DFT results

| Formula | Space group | Case | Functional | Remark | Result |
|---|---|---|---|---|---|
| Li2Ti6O13 | C2/m | N substitutional on O (N(O)), 4i site at (0.3, 0, 0.57), under the growth conditions most favorable for the defect | r²SCAN with HSE06 band edges | further charges may be stable | E_form (EF at midgap) 2.06 eV |
| corundum-type In2O3 | R-3c | F substitutional on O (F(O)), in the growth regime where the defect forms most readily | r²SCAN with HSE06 band edges | Its formation energy is below zero at every Fermi level, so either the crystal takes up this defect in bulk, or a competing phase that would limit it isn't listed | E_form (EF at midgap) -1.50 eV |
| m-ZrO2 | - | N–C defect pair (N(O)–C(O)) | HSE06 | a level of C_O–N_O may be missing | total magnetic moment in charge state +5 0 μ_B; total magnetic moment in charge state +3 0 μ_B; total magnetic moment in charge state +2 1 μ_B; total magnetic moment in charge state +1 0 μ_B; total magnetic moment in charge state -3 0 μ_B |
| (11-20)-oriented Sr6CaZr(BO3)6 surface | R-3 | terminated by O over half a plane of Sr and Sr, from the bulk band edges | r²SCAN | - | ionization potential 4.42 eV |
| (100)-oriented Tb4Bi3 surface | I-43d | terminated by half a plane of Bi over 2 Tb | r²SCAN+rVV10 | 4f moments left out | μ_loc (topmost Tb atoms) 0.32 μ_B |
| YAg2GaS4 | P1 | Ag on Y's site, site 1a at 0.86 0.08 0.44, in the growth that favours it most | r²SCAN with HSE06 band edges | - | defect formation energy ΔHD,q (q = -2, EF = EV) 2.41 eV; defect formation energy ΔHD,q (q = -3, EF = EV) 4.65 eV; defect formation energy ΔHD,q (q = -4, EF = EV) 6.51 eV |
| (110)-oriented Zr21S8 surface | I4/m | terminated by S over Zr | r²SCAN | - | work function Φ 3.87 eV |
| O'-form P2O5 | - | C substitutional on O (C(O)), on the 8d position, fractional coordinates 0.13, 0.0, 0.29 | r²SCAN+rVV10 with HSE06 band edges | - | (2+/+) charge transition level above the VBM 0.62 eV; (2+/+) charge transition level below the CBM 6.81 eV; (+/0) charge transition level above the VBM 2.95 eV; (+/0) charge transition level below the CBM 4.49 eV; (0/-) charge transition level above the VBM 4.46 eV; (0/-) charge transition level below the CBM 2.97 eV |
| HgTe0.381Se0.619 | P3221 | random mixed crystal | r²SCAN+rVV10 | - | average first-neighbour Hg–Se interatomic distance 2.54 Å; average first-neighbour Hg–Te interatomic distance 2.69 Å |
| AlTaO4 | C2/m | neutral Al vacancy, Al-rich | r²SCAN | - | unrelaxed defect formation energy 15.05 eV; change in total magnetic moment 1 μ_B |
| Mg2Te2O7 | Cm | self-localized hole | r²SCAN | - | self-trapping energy EST 0.82 eV; energy level above the valence band maximum 2.34 eV; lattice distortion energy 1.52 eV |
| ordered CuGaTe1.5S0.5 | C2 | Cu-on-Ga antisite (Cu(Ga)) | r²SCAN+rVV10 with HSE06 band edges | - | N_unpaired (q = -1) 1; N_unpaired (q = -2) 0.00 |
| Pt2Al2.25In0.75 | P-3m1 | random mixed crystal | r²SCAN | - | enthalpy of formation -0.92 eV per atom |
| RbF·H2O | Pnma | (101) surface, ending in F over RbH2 | r²SCAN | - | surface formation energy 0.26 J m-2 |
| Ag2ZnF5 | Cc | (001) surface, ending in F over Ag, from the bulk band edges | r²SCAN | - | EA 6.99 eV |
| (111)-oriented Ba2NiWO6 surface | Fm-3m | terminated by half a plane of Ni over BaO3 | r²SCAN+U | - | surface formation energy 1.07 J m-2 |
| (20-1)-oriented Sr3Cu2Ga4 surface | C2/m | terminated by half a plane of Sr over Cu | r²SCAN | - | work function Φ 3.05 eV |
| BaBiSbO6 | P-31c | interstitial H atom (H(i)) | HSE06 | further charges may be stable | (+/0) charge transition level above the VBM 2.73 eV; (+/0) charge transition level below the CBM 0.62 eV; (0/-) charge transition level above the VBM 2.87 eV; (0/-) charge transition level below the CBM 0.49 eV |
| MoS2 | P63/mmc | Ga migration by the interstitial mechanism, bulk 2H, charge +1 | HSE06 | r2SCAN's barrier changed by -0.12 eV from the smaller supercell to the larger, so it may not be converged in the cell's size | migration barrier in the (0 0 1) plane 1.34 eV |
| monoclinic HfO2 | P21/c | O vacancy, site 4e at 0.43 0.17 0.66 | HSE06 | further charges may be stable | (-/2-) charge transition level above the VBM 5.63 eV; (-/2-) charge transition level below the CBM 0.09 eV |
| (111)-oriented RuSeS surface | P213 | terminated by 3 S over Se, from the bulk band edges | HSE06 | - | ionization potential 6.72 eV |
| MnS2 | Pnnm | Mn and S on each other's sites, charge: 0 | r²SCAN | ends as another defect, in which an exchanged atom lies far from the site that it was given | energy cost of swapping two nearby atoms 1.92 eV |
| TaSiAs | P4/nmm | (100) surface, ending in TaSiAs over TaSiAs | r²SCAN | - | half the trace of the surface stress tensor (tensile positive) 0.9 N/m |
| Ge3O4 | P42/mbc | O vacancy, site 8g at 0.33 0.83 0.25 | DD-RSH-CAM | further charges may be stable | (-/2-) charge transition level above the VBM 2.68 eV; (-/2-) charge transition level below the CBM 1.19 eV |